crystal  space group  case  method  remark  result
tetragonal Co2 Fe3 Ni3  P4mm  Mn on the Fe site (site 1 of 3), x_Mn = 16.7%  DFT-r2SCAN  -  D(E) averaged from about 0.4 eV below to about 0.4 eV above E$_{F}$ 0.820 states/eV per atom; degree of spin polarisation around E$_{F}$ -64.23 %; cell spin magnetic moment 28.15 μ_B; largest local magnetic moment (spin contribution) 3.216 μ_B
tetragonal C1 Si11  P$\bar{4}$m2  neutral C self-interstitial, 48 atoms per supercell  DFT-PBEsol  -  D(E) averaged from about 0.4 eV below to about 0.4 eV above E$_{F}$ 0.142 states/eV per atom
trigonal Mo1 N2 Ta3  P3m1  -  GAM  -  D(E) averaged from about 0.4 eV below to about 0.4 eV above E$_{F}$ 0.533 states/eV per atom
tetragonal Ge2 La1 Ru2 Sr1  P4mm  -  r2SCAN+SOC  -  D(E) averaged from about 0.4 eV below to about 0.4 eV above E$_{F}$ 0.610 states/eV per atom
PtNi2Al3  P4/mmm  -  OFR2  -  D(E) averaged from about 0.4 eV below to about 0.4 eV above E$_{F}$ 0.404 states/eV per atom
rhombohedral Al5 Ni1 Ti1  R3m  -  AM05  -  D(E) averaged from about 0.4 eV below to about 0.4 eV above E$_{F}$ 0.535 states/eV per atom
AlB2-type chromium diboride  P6/mmm  Re on the Cr site, 1 of 8 replaced  DFT-r2SCAN  -  D(E) averaged from about 0.4 eV below to about 0.4 eV above E$_{F}$ 0.356 states/eV per atom; degree of spin polarisation around E$_{F}$ 38.62 %; cell spin magnetic moment 14.8 μ_B; largest local magnetic moment (spin contribution) 2.106 μ_B
tetragonal C1 Co2 Fe1 Sc1  P4/mmm  Al on the Co site, 1 of 12 replaced  HISS  -  D(E) averaged from about 0.4 eV below to about 0.4 eV above E$_{F}$ 0.150 states/eV per atom; degree of spin polarisation around E$_{F}$ -15.16 %; cell spin magnetic moment 29.32 μ_B; largest local magnetic moment (spin contribution) 2.553 μ_B
monoclinic O5 P1 Rh1  C2/c  neutral O vacancy defect (site 2 of 3), 28 atoms per supercell  DFT-r2SCAN  doubtful: the average over energy may be far from the value at the Fermi level itself, and can even change the other way  D(E) averaged from about 0.4 eV below to about 0.4 eV above E$_{F}$ 0.279 states/eV per atom
TaW4MoN6  P3m1  C substituting for N (site 2 of 6), 1 in 24  DFT-r2SCAN  -  D(E) averaged from about 0.4 eV below to about 0.4 eV above E$_{F}$ 0.639 states/eV per atom
orthorhombic Mo1 Nb1 S8 Sn2  Pmm2  -  r2SCAN+SOC  -  D(E) averaged from about 0.4 eV below to about 0.4 eV above E$_{F}$ 0.377 states/eV per atom
epsilon-Fe$_{5}$Al$_{8}$  -  Tl on the Al site (12-fold site), 1 of 16 replaced  r2SCAN+rVV10  -  D(E) averaged from about 0.4 eV below to about 0.4 eV above E$_{F}$ 0.384 states/eV per atom; degree of spin polarisation around E$_{F}$ -31.97 %; cell spin magnetic moment 17.16 μ_B; largest local magnetic moment (spin contribution) 2.266 μ_B
rhombohedral Co1 O2 Pt1  R$\bar{3}$m  Sn on the Co site, 1 of 7 replaced  HISS  doubtful: the average over energy may be far from the value at the Fermi level itself, and can even change the other way  D(E) averaged from about 0.4 eV below to about 0.4 eV above E$_{F}$ 0.123 states/eV per atom
orthorhombic B6 Fe1 Ni5  Amm2  Al on the B site (site 1 of 4), 1 of 18 replaced  r2SCAN+rVV10  -  D(E) averaged from about 0.4 eV below to about 0.4 eV above E$_{F}$ 0.303 states/eV per atom; degree of spin polarisation around E$_{F}$ -3.69 %; cell spin magnetic moment 4.725 μ_B; largest local magnetic moment (spin contribution) 1.624 μ_B
cubic Au1 Ir1 V6  Pm$\bar{3}$  neutral Ir on the Au site, 32 atoms per supercell  OFR2  -  D(E) averaged from about 0.4 eV below to about 0.4 eV above E$_{F}$ 1.003 states/eV per atom
B2 PdAl  Pm-3m  Sn substituting for Pd, 3.12% Sn  DFT-r2SCAN  -  D(E) averaged from about 0.4 eV below to about 0.4 eV above E$_{F}$ 0.292 states/eV per atom
orthorhombic Hg1 La1 Pd2 Rh2  Imm2  -  HSEsol  -  D(E) averaged from about 0.4 eV below to about 0.4 eV above E$_{F}$ 0.481 states/eV per atom
tetragonal Au1 Cu1 Hf1 Ti1  P4mm  Co on the Cu site, x_Co = 25%  DFT-r2SCAN  -  D(E) averaged from about 0.4 eV below to about 0.4 eV above E$_{F}$ 0.682 states/eV per atom
rhombohedral Ba6 N6 O1 Os1 Ru1  R3  -  r2SCAN+D3(BJ)  doubtful: the cell isn't fully relaxed  D(E) averaged from about 0.4 eV below to about 0.4 eV above E$_{F}$ 0.307 states/eV per atom; degree of spin polarisation around E$_{F}$ 78.60 %; largest local magnetic moment (spin contribution) 0.733 μ_B; alloy formation enthalpy from the R$\bar{3}$ parent compounds Ba$_{6}$Os$_{2}$N$_{6}$O and Ba$_{6}$Ru$_{2}$N$_{6}$O -3.225 meV atom⁻¹
monoclinic Mo1 Ta3 W2  Pm  -  DFT-HSE06  -  D(E) averaged from about 0.4 eV below to about 0.4 eV above E$_{F}$ 0.637 states/eV per atom
S6 Se2 Sn3 Ta1  -  neutral Sn vacancy defect (next to 6 S) in a sheet, 36 atoms per supercell  HSEsol  -  D(E) averaged from about 0.4 eV below to about 0.4 eV above E$_{F}$ 0.206 states/eV per atom
rhombohedral C5 Ta1 W1 Zr3  R3m  vanadium on the Zr site (site 3 of 3), 1 of 12 replaced  DFT-HSE06  -  D(E) averaged from about 0.4 eV below to about 0.4 eV above E$_{F}$ 0.172 states/eV per atom
monoclinic Bi2 Co1 Ti4  C2/c  neutral Ti vacancy defect, 28 atoms per supercell  BEEF-vdW  -  D(E) averaged from about 0.4 eV below to about 0.4 eV above E$_{F}$ 1.051 states/eV per atom
rhombohedral Au1 Ga2 La1  R$\bar{3}$m  In on the Ga site, 1 of 16 replaced  DFT-HSE06  -  D(E) averaged from about 0.4 eV below to about 0.4 eV above E$_{F}$ 0.374 states/eV per atom
rhombohedral Ti1 V7  R$\bar{3}$m  Ta on the Ti site, 1 of 4 replaced  DFT-r2SCAN  -  D(E) averaged from about 0.4 eV below to about 0.4 eV above E$_{F}$ 1.558 states/eV per atom
1T-PtSe2  P-3m1  Re substituting for Pt, 1 in 9  vdW-DF-cx  -  D(E) averaged from about 0.4 eV below to about 0.4 eV above E$_{F}$ 0.323 states/eV per atom; degree of spin polarisation around E$_{F}$ -18.07 %; cell spin magnetic moment 2.53 μ_B; largest local magnetic moment (spin contribution) 1.673 μ_B
MnGaGe  P4/nmm  Co substituting for Ge, 1 in 8  TASK  -  D(E) averaged from about 0.4 eV below to about 0.4 eV above E$_{F}$ 0.392 states/eV per atom; degree of spin polarisation around E$_{F}$ -25.92 %; cell spin magnetic moment 26.74 μ_B; largest local magnetic moment (spin contribution) 3.401 μ_B
orthorhombic B4 Co1 Fe7  Amm2  -  r2SCAN+rVV10  -  D(E) averaged from about 0.4 eV below to about 0.4 eV above E$_{F}$ 0.482 states/eV per atom; degree of spin polarisation around E$_{F}$ -46.47 %; largest local magnetic moment (spin contribution) 2.647 μ_B
trigonal Mn2 O6 Y1  P$\bar{3}$1m  Cd on the Mn site, 1 of 6 replaced  MGGAC  -  D(E) averaged from about 0.4 eV below to about 0.4 eV above E$_{F}$ 0.426 states/eV per atom; degree of spin polarisation around E$_{F}$ 94.23 %; cell spin magnetic moment 10.01 μ_B; largest local magnetic moment (spin contribution) 2.687 μ_B
monoclinic Ca1 Co5 Zn7  C2  -  DFT (LDA)  -  D(E) averaged from about 0.4 eV below to about 0.4 eV above E$_{F}$ 0.769 states/eV per atom; degree of spin polarisation around E$_{F}$ -46.86 %; largest local magnetic moment (spin contribution) 1.457 μ_B
hexagonal Mo1 Ni3 Pt3  P6$_{3}$/m  Pd on the Ni site, 1 of 12 replaced  DFT-r2SCAN  -  D(E) averaged from about 0.4 eV below to about 0.4 eV above E$_{F}$ 0.914 states/eV per atom
tetragonal Al3 Co4 Ta1  I4/mmm  Ga on the Al site (site 2 of 2), 1 of 12 replaced  r2SCAN+rVV10  -  D(E) averaged from about 0.4 eV below to about 0.4 eV above E$_{F}$ 0.335 states/eV per atom; degree of spin polarisation around E$_{F}$ 39.81 %; cell spin magnetic moment 9.292 μ_B; largest local magnetic moment (spin contribution) 0.773 μ_B